First-principles data

formula, symmetry, case, method, remark, electron work function [eV]
Ni2TaTe3, -, "Pd(Ni) (9-fold site) in a sheet, on 1 of 12 sublattice sites", WC, doubtful: the result may have an error that comes from the set-up or the analysis, 4.6
PbYb(110), P4/mmm, 10.0 Å thin film, MVS, -, 3.1
GeSb2Zr6(10-10), P-62m, 6.5 Å thin film, r2SCAN, -, 3.7
Mg4ZrAg5, P4/mmm, "(110) surface, 6.8 Å film", mBEEF, -, 4.0
Ru5ScV4(101), P4/mmm, 11.8 Å thin film, HSE06, -, 3.9
BaInSb(100), Pnma, 8.2 Å thin film, WC, -, 3.4
GaLaNi2(10-10), P63/mmc, 14.4 Å thin film, r²SCAN+rVV10, -, 3.4
CCaFe, -, "thin film exposing the (100) face, slab thickness of about 12 Å, indexed in the ordered cell, Ca atoms nearest the surface replaced with Cd", v2-sregTM, -, 4.3
Fe3N2(100), Pnma, 5.7 Å thin film, HSE06, doubtful, 3.6
MoNbSe4, C2/m, "2D sheet, 2L", r2SCAN, -, 5.7
Sb5Sc4Ti(110), I4/mmm, 11.5 Å thin film, r²SCAN+D3(BJ)-ATM+SOC, -, 4.1
AlCaPtSr(11-20), R3m, 6.5 Å thin film, r2SCAN, -, 3.0
Co2PdPt(110), P4/mmm, 3.7 Å thin film, PBEsol, -, 5.1
MoPt5(010), Cmmm, 5.9 Å thin film, r2SCAN, -, 5.2
PdTa3(100), Cmmm, 5.2 Å thin film, HSE06, -, 3.8
Al4MnPd3(110), P4/mmm, 6.3 Å thin film, r2SCAN, doubtful, 4.7
CuNi2Sb, -, "thin film exposing the (110) face, film thickness ~10 Å", LDA, -, 4.7
CaPdIn2, Cmcm, "(001) surface, 11.6 Å film", PBEsol, -, 4.1
CrHfN(100), P4/nmm, 7.7 Å thin film, r2SCAN, doubtful, 3.9
GaSc2Sn3, -, "thin film exposing the (001) face, slab thickness of about 8 Å, indexed in the ordered cell, Sn atoms nearest the surface replaced with Zn", HISS+SOC, -, 3.2
In6MgSn2(11-20), P-3m1, 10.3 Å thin film, mTASK, doubtful, 3.4
ordered YTe0.5S0.5(11-20), R3m, 7.9 Å thin film, WC, -, 3.3
Y2PtIn, -, "(110) film, about 10 Å thick (on the ordered crystal's own axes)", rev-vdW-DF2, -, 3.6
Al4NbRu5(110), P4/mmm, 8.6 Å thin film, MGGAC, -, 4.7
Ag2Ba(11-20), P6/mmm, 14.4 Å thin film, r²SCAN+SOC, -, 2.9
Ba2Cd(110), I4/mmm, 8.9 Å thin film, HSE06, -, 2.5
AlBaSi2Zn(100), I-4m2, 8.9 Å thin film, HSE06, -, 3.4
CoNi4Pd(11-20), P3m1, 5.1 Å thin film, r2SCAN, -, 4.4
Au4Bi3Sn2(001), C2/m, 8.1 Å thin film, HSE06, -, 4.3
AuInSn2(11-20), R3m, 4.3 Å thin film, LDA, -, 4.2
GeMnNi4(100), C2/m, 3.7 Å thin film, HSE06, doubtful, 3.8
Co3Pt3Ni2, Immm, "(100) surface, 3.6 Å film", HSE06, -, 4.8